DFT results

According to PBEsol ΔSCF on r2SCAN+rVV10 geometries, a surface Zr atom (bonded to 6 O, and to N of the adsorbate; 1.4 Å below the adsorbate-free surface's top heavy atom) beside intact adsorbed Zr(NMe2)4 on hydroxylated monoclinic ZrO2(-111), with 4.5 bridging OH per nm² (coverage 0.75 per nm²) (remark: its lab check passed, but had no case like this; its calibration, in a metal, may not carry over; a bond of the surface opens; less sure for a transition metal in a compound) has a binding energy E_b of the zirconium 3d5/2 level with respect to the vacuum level of the surface without adsorbates (calibrated to one measured line) of 185.69 eV. According to HSE06 ΔSCF on r2SCAN+rVV10 geometries, a Zr atom (in C6H17N3Zr; bonded to 3 N and C, and to 2 O of the surface) of the adsorbed product of the step O-Zr(NMe2)3* + O → O-Zr(NMe2)2(NMeCH2)* + OH (earlier: Zr(NMe2)4 binds at O-H and loses NMe2 as HNMe2) on (101) surface of α-cristobalite SiO₂ with a single-silanol density of 4.9 nm⁻² (surface coverage 0.61 nm⁻²) (remark: its lab check passed, but had no case like this; its calibration, in a metal, may not carry over; the product may have lower forms; less sure for a transition metal in a compound) has a binding energy E_b of the zirconium 3d5/2 level with respect to the vacuum level of the surface without adsorbates (calibrated to one measured line) of 185.96 eV. According to PBEsol ΔSCF on r2SCAN+rVV10 geometries, a Zr atom (in Cl3Zr; bonded to 3 Cl, and to Si of the surface) of the adsorbed product of the step Si-H* + ZrCl4 → Si-ZrCl3* + HCl on Si₀.₅Ge₀.₅(100)-(2×1):H with one H per dimer atom (surface coverage 0.82 nm⁻²) (remark: its lab check passed, but had no case like this; one random arrangement of the alloy; its calibration, in a metal, may not carry over; the product may have lower forms; less sure, as electrons probably drifted into a level that the hole pulls down; less sure for a transition metal in a compound) has a binding energy E_b of the zirconium 3d5/2 level with respect to the vacuum level of the surface without adsorbates (calibrated to one measured line) of 185.85 eV. At the HSE06 ΔSCF on r2SCAN+rVV10 geometries level, a Zr atom (in C11H24N3Zr; bonded to 3 N and 5 C, and to O of the surface) of reacted ZrCp(NMe2)3 (turned into C11H24N3Zr (with H from the slab, on O)) on hydroxylated anatase TiO₂(001) slab with 4.7 terminally bound OH per nm² of surface (surface coverage 0.78 nm⁻²) (remark: its lab check passed, but had no case like this; the real surface's full reconstruction is left out; its calibration, in a metal, may not carry over; other products may be lower; less sure for a transition metal in a compound) shows a binding energy E_b of the zirconium 3d5/2 level with respect to the vacuum level of the surface without adsorbates (calibrated to one measured line) of 185.87 eV. At the RPBE ΔSCF on r2SCAN+rVV10 geometries level, a Zr atom (bonded to H, 3 N and C, and to 2 Ru of the surface) of intact adsorbed ZrCp(NMe2)3 on clean Ru(0001) surface (surface coverage 0.99 nm⁻²) (remark: its lab check passed, but had no case like this; partly dissociated, with a bond stretched by over 18%; its calibration, in a metal, may not carry over; less sure for a transition metal in a compound) shows a Zr 3d5/2 core-level binding energy relative to E_F (calibrated against one experimental peak) of 179.83 eV. At the PBEsol ΔSCF on r2SCAN+rVV10 geometries level, a Zr atom (in C9H17N2Zr; bonded to 2 N and 5 C, and to Si of the surface) of the adsorbed product of the step Si-H* + ZrCp(NMe2)3 → Si-Zr(C5H5)(NMe2)2* + HNMe2 on Si(100)-(2×1), with one H on each dimer atom (coverage 0.85 per nm²) (remark: its lab check passed, but had no case like this; its calibration, in a metal, may not carry over; the product may have lower forms; less sure for a transition metal in a compound) shows a binding energy E_b of the zirconium 3d5/2 level with respect to the vacuum level of the surface without adsorbates (calibrated to one measured line) of 185.00 eV. According to HSE06 ΔSCF on r2SCAN+rVV10 geometries, a Zr atom (bonded to 4 N, and to O of the surface) of intact adsorbed Zr(NMe2)4 on clean MgO(100) (surface coverage 0.71 nm⁻²) (remark: its lab check passed, but had no case like this; its calibration, in a metal, may not carry over; less sure for a transition metal in a compound) has a binding energy E_b of the zirconium 3d5/2 level with respect to the vacuum level of the surface without adsorbates (calibrated to one measured line) of 185.09 eV.